Computed values

DFT-HSE06 predicts that Mg2Sn4Se5Te [P3m1] (remark: doubtful: it includes the strain energy of another functional's geometry) has a formation energy of -0.64 eV per atom. DFT-PBEsol predicts that Zr2V3Ir [R-3m] has a formation energy of -0.44 eV per atom. r²SCAN+D4 gives CdHgZn5O7 [R3m] a formation energy of -1.35 eV per atom. MACE-MPA-0 (machine-learned potential) predicts that CuAl6Si2 [P-62m] has a formation energy of 0.01 eV per atom. vdW-DF gives CoNi3Mn2 [P2/m] (remark: not the ground state; doubtful: it includes the strain energy of another functional's geometry) a formation energy of 0.06 eV per atom. DFT-r2SCAN gives TaPdGeSi [Pmn21] a formation energy of -0.20 eV per atom. DFT (LDA) gives Ga3As2Sb [Cmc21] (remark: doubtful: it includes the strain energy of another functional's geometry) a formation energy of -0.23 eV per atom. DFT (LDA) gives rubidium hexabromostannate [I4/m] a formation energy of -1.60 eV per atom. DFT-HSE06 gives Hf2ZrVN4 [Pmm2] (remark: doubtful: it includes the strain energy of another functional's geometry) a formation energy of -1.50 eV per atom. DFT-r2SCAN predicts that Ti6Ga2N [I4/mmm] has a formation energy of -0.76 eV per atom. RPA@r²SCAN gives FeTaCSe2 [P3m1] a formation energy of -0.44 eV per atom. DFT-r2SCAN gives Cd4Se3Te [Cmmm] a formation energy of -0.57 eV per atom. PET-OMAD-S (machine-learned potential) predicts that Ti2Rh2AsP [P-4m2] has a formation energy of -0.95 eV per atom. DFT (LDA) gives TaTiHf4Si4 [P4/m] (remark: doubtful: it includes the strain energy of another functional's geometry) a formation energy of -0.84 eV per atom. RPA@r²SCAN predicts that InAl2 [C2/m] (remark: doubtful: it includes the strain energy of another functional's geometry) has a formation energy of 0.13 eV per atom. HSE06+D3(BJ) predicts that ZrSe2S6 [C2/m] has a formation energy of -0.43 eV per atom.